Al₃NAs₂ (No. 119), -0.75% uniaxial deformation along [110] by DFT (r2SCAN) → volume per atom 17.7 Å³/atom
VTa₂NbC₄ (No. 123) by DFT (PBEsol) → volume per atom 10.5 Å³/atom